CHCCH adsorbate on Mo(321)
functional: rev-vdW-DF2
nearest surface Mo distance from adsorbate C: 2.15 Å
nearest surface Mo distance from adsorbate H: 2.15 Å
longest carbon-hydrogen bond length in the adsorbate: 1.14 Å
length of the longest C-C bond within the adsorbed species: 1.43 Å